Computed values

optB86b-vdW on r²SCAN geometries predicts that dissolved Cu in OsAl [Pm-3m] (rich limits set by the pure elements or spontaneous vacancies, ignoring other compounds) (remark: the same calculation in r2SCAN missed its lab check; this route is in doubt) has an equilibrium activation energy of diffusion by Os vacancies, from its most stable site (Os-rich) of 4.08 eV, an equilibrium activation energy of diffusion by Al vacancies, from its most stable site (Os-rich) of 6.33 eV, an equilibrium activation energy of diffusion by Os vacancies, from its most stable site (Al-rich) of 3.34 eV and an equilibrium activation energy of diffusion by Al vacancies, from its most stable site (Al-rich) of 8.54 eV.